First-principles data

* MoIrNiZn intermetallic (I-4m2): r2SCAN resistivity from phonons at 300 K (in the basal plane) 24.61 μΩ cm, resistivity from phonons at 300 K (along c) 55.71 μΩ cm, electron-phonon coupling constant λ 0.377, electrons' mean free path at 300 K 4.204 nm
* LiBiTi2O6 (lithium bismuth titanium oxide) (Pmm2): SevenNet-l3i5 (machine-learned potential) (remark: without LO-TO splitting) top optical phonon 769 cm⁻¹
* NaBiHf2O6 (sodium bismuth hafnium oxide) (Imm2): r2SCAN hole mass (harmonic mean over directions) 1.700 m_e
* RbO2Cl (Cmcm), +3.6% shear strain between [001] and [100]: r2SCAN+D4 energy relative to the unstrained cell 0.500 meV/atom, shear stress 0.227 GPa
* RbLi2CuSe2 (rubidium lithium copper selenide) (I4mm): PBEsol+D3 hole mass (harmonic mean over directions) 0.925 m_e, elastic constant C11 43.13 GPa, elastic constant C12 11.18 GPa, elastic constant C13 24.72 GPa, elastic constant C33 55.46 GPa
* ordered Ta0.75Nb0.25CoGe (P-43m), +0.5% uniaxial strain along [110]: r2SCAN+rVV10 computed smallest direct gap 1.716 eV
* Co2Ni intermetallic (P-3m1): PET-OMat-S (machine-learned potential) volume 10.8 Å³ per atom
* HgGa2S2Se2 (C2): PBEsol lowest optical phonon at the zone centre (negative if imaginary) 48.92 cm⁻¹
* Ba3Ti2O7 (Fmm2), -1.5% uniaxial strain along [010]: HSE06 computed smallest direct gap 4.130 eV
* SnMo3S2Se6 (P3m1): rVV10 (remark: without LO-TO splitting) top optical phonon 400 cm⁻¹
* La2Pt3Si (lanthanum platinum silicide) (Pmm2): PBEsol energy of formation -1.07 eV per atom
* AuNi2Zn intermetallic (I-4m2): PET-OMat-S (machine-learned potential) volume 13.2 Å³ per atom
* Y4MoAl3 intermetallic (I4/mmm), on the lattice of Sc4MoAl3: HISS computed band gap 0.00 eV
* ordered Mg0.4Zn0.6S0.2Se0.8 (R3m), +0.8% biaxial strain in the (10-10) plane: PBEsol energy relative to the unstrained cell 0.904 meV/atom, mean in-plane stress, positive in tension 0.780 GPa
* In3Ga3As2Sb4 (Pmm2): PBEsol shear modulus (Hill average) 25.72 GPa, Young's modulus (Hill average) 65.99 GPa, Poisson's ratio (Hill average) 0.283, Vickers hardness (empirical estimate) 3.884 GPa, longitudinal speed of sound in a polycrystal 3.893 km/s, transverse speed of sound in a polycrystal 2.142 km/s
* RuPSe (P21/c), at 12 GPa: optPBE-vdW (remark: without LO-TO splitting) top optical phonon 410 cm⁻¹
* K2SrNi2S4 (potassium strontium nickel sulfide) (C2/m): PBEsol mean distance from Ni to its 4 nearest neighbours 2.230 Å
* AuCu2Zn intermetallic (Pmmm): optB88-vdW (remark: doubtful: it includes the strain energy of another functional's geometry) energy of formation -0.07 eV per atom
* ordered Mg0.5Cd0.5SnSb0.5As1.5 (Cm): r2SCAN mean distance from the Mg site to its 4 nearest neighbours 2.645 Å
* Mg2ZnBN3 (P63/mmc): PET-OMat-S (machine-learned potential) shear modulus (Hill average) 42.23 GPa, Young's modulus (Hill average) 112.2 GPa, elastic constant C11 178.0 GPa, elastic constant C12 88.70 GPa, elastic constant C13 52.31 GPa, elastic constant C33 241.6 GPa
* Zn6PbS6Se (R3m): HSE06 computed smallest direct gap 1.693 eV, hole mass (harmonic mean over directions) 0.416 m_e
* Sc4ZrHg intermetallic (P4/mmm): LDA density of states within about 0.4 eV of the Fermi level 1.463 states/eV per atom
* K2PtS2 (potassium platinum sulfide) (Cmc21), at 4 GPa: DD-r2SCANH computed smallest direct gap 3.489 eV
* BaS2 (barium sulfide) (Immm), +2.4% biaxial strain in the (010) plane: PBEsol energy relative to the unstrained cell 6.389 meV/atom, mean in-plane stress, positive in tension 1.421 GPa